DFT results

Crystal, System, Functional, Remark, Isotropic ¹⁰³Rh hyperfine coupling a [MHz], Anisotropic ¹⁰³Rh hyperfine constant b (A∥ = a + 2b) [MHz]
rutile SnO2, "substitutional Rh on the Sn site, charge +1, spin 1, about D2h symmetry, nucleus: Rh with 6 O at 1.94 to 1.96 Å, part of the defect and with the most spin", HSE06, "transition-metal guests' couplings missed their lab check; the orbital term is left out, and may be large", 38.7, -10.9